DFT results

| formula | space group | functional | result |
|---|---|---|---|
| Bi4GaSr2 | I4/mmm | r²SCAN+rVV10 | EFG V_zz (Sr) 2.09 ×10²¹ V/m²; EFG asymmetry parameter η at the Sr site 0.58; absolute value of eQV_zz/h at the strontium nucleus 15.4 MHz; highest Sr NQR frequency 2.49 MHz; EFG V_zz (Ga) 3.55 ×10²¹ V/m²; EFG asymmetry parameter η at the Ga site 0.00 |
| Ag3OF | C2/m | r²SCAN | Ag 4d partial density of states at the Fermi level per eV per Ag atom 0.053; O 2p partial density of states at the Fermi level per eV per O atom 0.14; F 2p partial density of states at the Fermi level per eV per F atom 0.018 |